- Ag2Zn4AlGaO8 (Amm2): LAK (remark: doubtful: it includes the strain energy of another functional's geometry) formation energy referenced to the I-42m phases of AgZn2AlO4 and AgZn2GaO4 1.520 meV per atom